r²SCAN+U gives orthorhombic In2UMoO8 [No. 65] a mean combined spin moment of each Mo atom and the polarization it induces of 2 μ_B.
r2SCAN gives trigonal BaRhSbO6 [No. 149] a mean combined spin moment of each Rh atom and the polarization it induces of 2 μ_B.
r2SCAN predicts that monoclinic Cr(SO4)2 [No. 12] has a mean combined spin moment of each Cr atom and the polarization it induces of 2 μ_B.
r²SCAN+U predicts that cubic Rb2NaFeF6 [No. 225] has a mean combined spin moment of each Fe atom and the polarization it induces of 5 μ_B.